Computed values

Compound, System, Functional, Remark, "Si 2p3/2 core-level binding energy (CLBE, from the surface's pre-adsorption vacuum level, aligned to one measured peak) [eV]", Si 2p3/2 CLS relative to the substrate component [eV]
α-cristobalite SiO2(101) with 2.4 OSiMe3 and 2.4 OH per nm², "surface Si atom (bonded to O and 2 C; 1.4 Å below the adsorbate-free surface's top heavy atom) beside reacted atomic H (turned into CH4 (with CH3 from the slab, with no bond to the surface)), coverage 0.61 per nm²", PBEsol ΔSCF on r2SCAN+rVV10 geometries, "its lab check passed, but had no case like this; one of several forms of this termination; other products may be lower", 106.06, -1.52